Simulation summary

At the DD-PBE0 on HSE06 geometries level, Sc on Al's site next to Si on Al's site in wurtzite AlN (P63mc) (charge 0, spin 1/2, about C1 symmetry, nucleus: Al with 4 N at 1.87 to 1.94 Å, 2.97 Å from the atom with the most spin) (remark: the isotropic part lacks core polarization) shows an isotropic ²⁷Al hyperfine coupling a of 0.76 MHz and an axial ²⁷Al hyperfine coupling b (A∥ = a + 2b) of 6.56 MHz.